Simulation summary

scalar-relativistic r²SCAN run on an isolated pair of neutral Sb and Cs atoms, lowest electronic state found, spin-unrestricted finished: ⟨S**2⟩ at r = 0.8 Å = 6.01, ⟨S**2⟩ at r = 0.9 Å = 1.60, ⟨S**2⟩ at r = 1 Å = 0.00, ⟨S**2⟩ at r = 1.1 Å = 0.00, ⟨S**2⟩ at r = 1.2 Å = 0.00, ⟨S**2⟩ at r = 1.3 Å = 0.00
LAK with a full core hole on r²SCAN geometries run on In-Ga-Zn oxide (amorphous, 3:1:1 metal atomic ratio), random O atom, free of defects (remark: such values missed their lab check; a learned potential made the glass) finished: ⟨E_onset⟩ of the O K edge (mean of 32 sites, σ_abs = 0.25 Mb, broadening 1 eV, aligned to exp. ZnO peak) = 531.78 eV, min E_onset of the O K edge (32 sites, σ_abs = 0.25 Mb, broadening 1 eV, aligned to exp. ZnO peak) = 530.61 eV, O K-edge XANES onset energy (maximum across 32 sites, 0.25 Mb cross-section criterion, 1 eV broadening, energy scale aligned with the measured ZnO peak) = 532.82 eV, spread (1 s.d.) of the X-ray absorption onset at the oxygen K edge among 32 sites = 0.48 eV, O K-edge XANES onset at 0.25 Mb (mean of the 8 sites with 2 In and 1 Ga nearest neighbours, broadened by 1 eV, energy scale aligned to the measured ZnO peak) = 531.92 eV, site-averaged O K-edge XANES onset energy (3 sites with 2 In, 1 Ga, and 1 Zn nearest neighbors, 0.25 Mb cross-section criterion, 1 eV broadening, energy scale aligned with the measured ZnO peak) = 532.25 eV
r2SCAN run on In-Ga-Zn oxide (amorphous, 4:1:1 metal atomic ratio), In atom (neighbours O at 2.04, 2.07, 2.10, 2.12 and 2.23 Å; nearest metal In at 3.19 Å; 2.45 Å from the defect) at an O vacancy (charge +1; the missing O was bonded to 3 In and 1 Zn; nearest metals In at 2.0 Å, In at 2.3 Å, Zn at 2.4 Å, In at 2.4 Å and Zn at 3.2 Å) (remark: a learned potential made the glass; it may ionize in a larger cell; this form is never the stable one in HSE06) finished: local s spin magnetization inside the PAW sphere = 0.003 electrons, p-orbital spin population in the atom's PAW sphere = -0.001 electrons, d spin density integrated over the atom's PAW sphere = 0.000 electrons
r²SCAN+rVV10 run on cluster of 4 Sn atoms on Mo(110), unreacted with the surface (remark: this method missed its lab check) finished: energy of the heaped or upright form less the flat-lying form = 1.51 eV
HSE06 ΔSCF on r²SCAN geometries run on wurtzite GaN in P63mc, F on N's site next to P on N's site, charge +2, atom: Ga with 2 N at 1.87 Å, 1 P at 2.18 Å and 1 F at 2.24 Å, 2.2 Å from the defect (remark: such values missed their lab check, which had only other elements) finished: Ga 2p binding energy shift with respect to the pristine bulk = 1.49 eV
PBEsol on HSE06 geometries run on diamond cubic Si in Fd-3m, Sn on Si's site next to interstitial Si, charge +1, spin 1/2, about Cs symmetry, nucleus: Si with 4 Si at 2.35 to 2.38 Å, 3.06 Å from the atom with the most spin, mean of 2 alike (remark: this charge is never the stable one; the isotropic part lacks core polarization) finished: Si-29 contact hyperfine constant = -12.1 MHz, b(²⁹Si) (A∥ = a + 2b) = -1.34 MHz
PBEsol run on anatase phase of TiO2, (001) film clamped to the lattice of LaNiO3, space group I41/amd, the ideal anatase cell's axes a ≤ b, single domain at 0 K and fixed strain (remark: the same calculation in r2SCAN+rVV10 missed its lab check) finished: relative permittivity normal to the film between −1 and +1 MV/cm = 29.3, change in out-of-plane polarization from 0 to 1 MV/cm = 2.50 μC cm⁻², stored energy density at an out-of-plane field of 1 MV/cm = 1.23 J/cm³
detailed balance with unit sticking on rev-vdW-DF2 run on SiHCl3 adsorbed on Co(0001) (remark: this method missed its lab check on binding energies; some starts fell apart, so it may be short-lived) finished: log10 k_des(200 °C) in s⁻¹ = 12.1, log10 k_des(300 °C) in s⁻¹ = 12.6, log10 k_des(400 °C) in s⁻¹ = 13.0
r²SCAN on HSE06 geometries run on alpha-aluminium oxide, oxygen divacancy (VO–VO), charge -1, spin 1/2, about Ci symmetry, nucleus: O with 4 Al at 1.84 to 1.97 Å, 3.04 Å from the atom with the most spin, mean of 2 alike (remark: in a test radical the isotropic part was over 25% off the all-electron value) finished: isotropic hyperfine parameter a for ¹⁷O = -21.1 MHz, anisotropic part b of the ¹⁷O hyperfine interaction (A∥ = a_iso + 2b) = -1.73 MHz
LAK on r²SCAN geometries run on amorphous InGaO_x (In/Ga = 1/1), O atom (bonded to 1 In and 2 Ga at 1.81 to 2.30 Å), pristine structure from quench run 2 (remark: such values missed their lab check; a learned potential made the glass) finished: ¹⁷O quadrupolar coupling constant C_Q = 5.87 MHz
HSE06 on r²SCAN geometries run on a-InGaZnO4 (cooling rate 270 K/ps), O atom (bonded to 2 In and 2 Zn at 2.00 to 2.18 Å), pristine structure from quench run 5 (remark: such values missed their lab check; a learned potential made the glass) finished: ¹⁷O quadrupolar coupling constant C_Q = 1.82 MHz
PBEsol run on zinc blende GaN with Zn on 16.7% of the cation sites and Ta on 8.33% of the cation sites, stress-free, one quasi-random Ga36Zn8Ta4N48 cell (remark: not checked against measurements) finished: energy difference from the wurtzite phase, E − E_wurtzite = 55.8 meV per formula unit
CCSD(T)//ωB97X-D3(BJ) run on gas-phase dissociative ionization e⁻ + SeMe → Se⁺ + CH3 + 2 e⁻ (remark: not checked against measurements) finished: thermodynamic energy threshold E_thr at 0 K = 12.20 eV
rev-vdW-DF2 run on *Ir(C2H5)(CO)3 → *Ir(C2H4)(CO)3 + *H on the Al/Ir-terminated IrAl(110) facet (remark: this method puts whole depositions too far uphill) finished: reaction energy at infinite separation of the adsorbed species = -0.34 eV
transition-state theory on HSE06-D3(BJ)//r²SCAN+rVV10 run on Ge(100)-(2×1):H, one H per surface dimer atom, reaction Ge-H* + HfCl4 → Ge-Cl* + HfHCl3 (ligand's swap with surface hydrogen), lateral cell area of 1.28 nm² (remark: not checked against measurements; the products lie above the transition state) finished: log10 of the surface reaction rate constant in s⁻¹, starting from the adsorbed state, at 300 °C = 1.6, log10 of the surface reaction rate constant in s⁻¹, starting from the adsorbed state, at 400 °C = 3.2
a collision-limit estimate on ωB97M-V//PBE0-D3(BJ) run on gas-phase reaction Sn(iPr)(NMe2)3 → Sn(iPr)(NMe2)2 + NMe2 (remark: not checked against measurements) finished: log10(k∞,max/s⁻¹) at 200 °C = -6.9, log10(k∞,max/s⁻¹) at 300 °C = -2.1, log10(k∞,max/s⁻¹) at 400 °C = 1.2
scalar-relativistic LDA run on free pair of neutral scandium and zinc atoms, lowest electronic state found, head-on collision, vs. center-of-mass energy (remark: not checked against measurements) finished: minimum internuclear distance at a collision energy of 1000 eV = 0.518 angstrom, minimum internuclear distance at a collision energy of 3000 eV = 0.3531 angstrom
HISS run on interstitial hydrogen in amorphous indium gallium zinc oxide (In:Ga:Zn = 2:1:3), sample #2 (162 atoms), Fermi level at the CBM, relative to ½H2 (remark: a learned potential made the glass; not checked against measurements; includes a lasting rearrangement of the glass) finished: formation energy of a hydroxyl with two nearby trapped electrons at the most stable site in charge state -1 = -0.05 eV
RPBE on r²SCAN geometries run on titanium diboride (TiB2) in P6/mmm, migration of the Ag interstitial (remark: not checked against measurements; may not be converged with the cell's size) finished: solution energy at the highest saddle point, relative to bulk Ag = 13.52 eV
scalar-relativistic Hartree-Fock run on free pair of neutral titanium and lead atoms, lowest electronic state found, head-on collision, vs. center-of-mass energy (remark: not checked against measurements; lacks spin-orbit coupling, which matters here) finished: minimum internuclear distance at a collision energy of 1 eV = 2.289 angstrom, minimum internuclear distance at a collision energy of 3 eV = 2.118 angstrom, minimum internuclear distance at a collision energy of 10 eV = 1.819 angstrom, minimum internuclear distance at a collision energy of 30 eV = 1.507 angstrom, minimum internuclear distance at a collision energy of 100 eV = 1.177 angstrom
B2GP-PLYP-D3(BJ)//ωB97X-D3(BJ) run on gaseous CoF(CO), name: carbonylfluorocobalt (remark: not checked against measurements) finished: IE_v = 9.79 eV, IP_ad = 9.23 eV, electron affinity (adiabatic) = 0.83 eV
PBEsol run on θ-copper dialuminide, W atom occupying a Cu lattice site (WCu) (remark: not checked against measurements) finished: Ω_rel = 9.7 Å3, biaxial strain coefficient of the formation energy, (001) plane, tensile strain positive = -96 meV/%, strain derivative of the defect formation energy under uniaxial tension along [100] = -32 meV/%
LAK on r²SCAN geometries run on In-Ga-Zn oxide (amorphous, 2:1:2 metal atomic ratio), O atom (bonded to 2 In, 1 Ga and 1 Zn; 3.27 Å from the defect) at an O vacancy (charge +2; the missing O was bonded to 3 In and 1 Zn; nearest metals In at 2.1 Å, Zn at 2.1 Å, In at 2.3 Å, In at 2.7 Å and In at 3.3 Å) (remark: such values missed their lab check; a learned potential made the glass; the sign means little, as η is near 1) finished: ¹⁷O quadrupolar coupling constant C_Q = -1.33 MHz
HSE06 run on monoclinic hafnium dioxide, C–H defect pair (C(O)–H(i)), charge-state-specific ground-state geometry (remark: its two charges lie on unlike sites or axes; not checked against measurements) finished: trap level Et − Ev (-1/+1) = 2.88 eV, d(ET − EV)/dp, +1/-1 level = 12 meV/GPa, pressure coefficient of EC − ε(+1/-1) = -12 meV/GPa
rev-vdW-DF2//r²SCAN+rVV10 run on W (110), bare, reaction Mo(NtBu)2(NMe2)2 → Mo(NtBu)2(NMe2)* + NMe2* (Mo(NtBu)2(NMe2)2 = bis(tert-butylimido)bis(dimethylamido)molybdenum) at a full inhibitor layer of 3-hexyne (bound by hexyne → C6H9* + ½ H2; 3.4 per nm²), less one molecule per cell,, slab cell with a surface area of 1.48 nm² (remark: not checked against measurements; a higher saddle may lie on the way; the inhibitors move aside, over an unknown barrier) finished: apparent activation energy relative to the separated reactants = 3.21 eV, ETS − EIS, with the adsorbed state as initial state (IS) = 3.99 eV, shift of the transition-state energy by the inhibitor, inhibited less uninhibited surface, each at its best site = 7.96 eV
transition-state theory on r²SCAN+rVV10 run on β-Si3N4(0001) with mixed OH/NH termination (6.0 and 6.0 groups per nm², respectively), reaction O-H* + HfCl4 → O-HfCl3* + HCl, A = 1.50 nm², P = 10 Pa (remark: this method missed its lab check on sticking probabilities; a lower path may exist; includes a surface proton's move; the slab has a lower form) finished: activation energy for reaction out of the adsorbed state from the Arrhenius equation at 250 °C = 1.56 eV, log10(A / s⁻¹) for the reaction from the adsorbed state at 250 °C = 12.3, log10 of the surface reaction rate constant relative to the adsorbed state, k in s⁻¹, T = 250 °C = -2.7
B2GP-PLYP-D3(BJ)//ωB97X-D3(BJ) run on gaseous CClBr3, name: tribromochloromethane (remark: not checked against measurements; the ion is at best metastable) finished: adiabatic ionization energy (rearranged cation) = 10.07 eV
rev-vdW-DF2//PBE0-D3(BJ) run on gas-phase reaction Al(EtCp) → Al(CH3) + cyclo[C(CH2)CHCHCHCH] (remark: not checked against measurements) finished: reaction enthalpy ΔrH at T = 298 K = 241.0 kJ mol⁻¹
PBEsol run on tetragonal (P42/nmc) phase of ZrO2 doped with Ni on 9.38% of cation sites, with 4.69% of the O sites vacant for charge compensation, zero stress, one Zr29Ni3O61 special quasirandom structure (SQS) (remark: the same calculation in r2SCAN+rVV10 missed its lab check) finished: energy above the polar orthorhombic phase (Pca2_1) = -35.8 meV per formula unit
r²SCAN with a full core hole run on In-Ga-Zn oxide (amorphous, 1:1:2 metal atomic ratio), O atom (neighbours Zn at 1.94 Å (which has 4 O), Zn at 2.02 Å (4 O), Zn at 2.05 Å (4 O), In at 2.14 Å (6 O)), non-defective cell, melt-quench realization 4, spectrum broadened by 1 eV, photon energies calibrated using the experimental ZnO peak (remark: such values missed their lab check; a learned potential made the glass) finished: onset energy of the oxygen K-edge NEXAFS spectrum at the 0.25 Mb level = 532.28 eV, O K-edge absorption centroid position in the 528–548 eV window = 538.43 eV, energy position of peak 1 of 3 in the O K-edge X-ray absorption near-edge structure = 534.2 eV, E_peak (O K-edge XAS, 2nd of 3 peaks) = 538.9 eV, O K-edge absorption peak energy (3rd of 3 peaks) = 541.8 eV
PBEsol run on polar orthorhombic (Pca21) ZrO2 with In on 6.25% of the cation sites and compensating vacancies on 1.56% of the O sites, (111) film at 0% biaxial strain, one quasi-random Zr30In2O63 cell, single domain, axis 1 the long one and 3 along the polarization as counted from fluorite (remark: not checked against measurements) finished: piezoelectric stress constant e33 = -1.34 C/m2, piezoelectric stress constant e31 = -1.40 C/m2, piezoelectric stress constant e32 = -1.54 C/m2, piezoelectric stress constant e15 = -0.17 C/m2, piezoelectric stress constant e24 = 0.73 C/m2
ωB97M-V//ωB97X-D3(BJ) run on pre-reactive complex in the gas-phase insertion reaction of SiBr4 with SiH2 to give SiH2BrSiBr3, 2S+1 = 1 (remark: not checked against measurements) finished: H − H(separated reactants) at 298 K = -28.5 kJ mol⁻¹